Calculated properties

CdZrMo₂S₆ (0001) in P6₃/m | DFT (r2SCAN) | workfunction: 4.83 eV
Ga2O3 in P-3m1 | r²SCAN+rVV10 | enthalpy of formation: -1.97 eV atom⁻¹ [observed: Ga2O3 (β, monoclinic, C2/m): formation enthalpy = -1089.1 kJ/mol, or -2.2576 eV/atom]